Computed values

* Li_i in amorphous TeO2, charge +1, mean over cells: r2SCAN+rVV10 on r2SCAN geometries (remark: not checked against measurements; a learned potential made the glass) barrier to migrate 10 Å from its lowest site 1.01 eV